Simulation summary

r²SCAN+rVV10 predicts that the reaction Al* + 3 F* + 2 pyridine(g) → Al vacancy + AlF3(py)2(g) (py = pyridine) at a top Al atom (originally bonded to 2 O and 2 F) on amorphous Al2O3 with 7.2 F per nm² (1.11 nm² cell) (remark: not checked against measurements; one patch of a glass that a learned potential made; the surface is metastable, as it has a lower form) has an overall reaction energy per atom removed of 0.42 eV.
TASK predicts that o-ScRuSi (remark: not checked against measurements) has a Fermi surface area summed over both spins of 22.4 Å⁻², a mean Fermi velocity of 3.18 ×10⁵ m/s and a density of states at the Fermi level of 0.786 states/(eV atom).
DD-r²SCAN gives a pair made of substitutional Cl on the C site and an interstitial H atom (Cl(C)–H(i)) in 4H-SiC (lowest-energy configuration for each charge state) (remark: not checked against measurements) a relaxation volume (charge 0) of 15.0 Å³, a slope of the formation energy with tensile biaxial strain in the (001) plane (charge 0) of -414 meV/%, a slope of the formation energy with tensile strain under uniaxial stress along [100] (charge 0, minimum over orientations) of -181 meV/% and a slope of the formation energy with tensile strain under uniaxial stress along [100] (charge 0, maximum over orientations) of -133 meV/%.
r²SCAN-D4/SMD//B3LYP-D4 with no outer waters predicts that ligand exchange in water ([Co(H2PO4)(H2O)5]⁺ + H2PO4⁻ ⇄ [Co(H2PO4)2(H2O)4] + H2O) (ligand, in any protonation state: phosphate) (remark: the same calculation in ωB97M-V/SMD missed its lab check; the method's mean absolute error on like measurements is 8.8 log units) has a log10 of the binding constant at 25 °C of 8.2.
r²SCAN-D4//ωB97X-D3(BJ) predicts that the gas-phase dissociation TiCp2Cl → TiCpCl + Cp (remark: not checked against measurements) has a bond dissociation energy at 0 K of 3.61 eV.
r²SCAN+rVV10 gives HCOOH on the chlorinated rutile TiO2(110) surface carrying 2.6 terminal and 2.6 bridging Cl atoms per nm² (adsorbed without dissociation, 0.87/nm²) a net Bader charge on the adsorbate of 0.06 e and a vacuum level shift on adsorption of -0.41 eV.
r²SCAN predicts that Cl at the Σ5 (310)[001] symmetric tilt grain boundary in fcc Rh (substituting for Rh, 1.09 solute atoms per nm²) (remark: the solute changed the boundary's structure) has a shortest Cl-Rh distance of 2.34 Å, a Bader charge of the Cl solute of -0.44 e and an expansion normal to the boundary, relative to the clean one of 0.02 Å.
r²SCAN+rVV10 predicts that H2 adsorbed on a full inhibitor layer of pivalic acid (bound by tBuCOOH + OH* → C5H9O2* + H2O; 0.7 per nm²) on methylated a-SiO2 slab modeling SiOCH, bearing 2.8 Si-CH3 groups and 1.4 OH groups per nm² (1.45 nm² of surface per supercell) (remark: one patch of a glass that a learned potential made; the slab may have a lower form) has a shortest distance from the molecule's H to the surface's O of 2.91 Å and a net Bader charge of the adsorbed molecule of 0.00 e.